[RPBE ΔSCF on r2SCAN+rVV10 geometries] pristine rhodium (111) substrate, Br atom (bonded to Ti, and to 2 Rh of the surface; one of 2 alike) of intact adsorbed TiBr4, coverage 1.01 × 10¹⁴ cm⁻² (remark: its lab check passed, but had no case like this; partly dissociated, with a bond stretched by over 18%): Br 3d5/2 core-level binding energy relative to EF (calibrated against one experimental peak) = 69.12 eV
[PBEsol ΔSCF on r2SCAN+rVV10 geometries] amorphous Si2N2O surface with NH2, OH and NH densities of 1.7, 3.4 and 3.4 nm⁻², respectively, Br atom (bonded to Hf; one of 4 alike) of intact adsorbed HfBr4, coverage 0.85 × 10¹⁴ cm⁻² (remark: its lab check passed, but had no case like this; one small patch, and a learned potential made the glass; the surface is metastable, as it has a lower form): BE(Br 3d5/2) relative to E_vac of the surface prior to adsorption (single-line experimental calibration) = 73.90 eV
[RPBE ΔSCF on r2SCAN+rVV10 geometries] clean NiSi(010) surface (indexed in Pnma with b as the shortest axis), Br atom (in Br3Ti; bonded to Ti, and to Ni of the surface; one of 2 alike) of reacted TiBr4 (split into Br3Ti (on Ni and Si) and Br (on Si)), coverage 0.89 × 10¹⁴ cm⁻² (remark: its lab check passed, but had no case like this; the thin slab distorts; the surface is metastable, as it has a lower form; other products may be lower): Br 3d5/2 core-level binding energy relative to EF (calibrated against one experimental peak) = 69.03 eV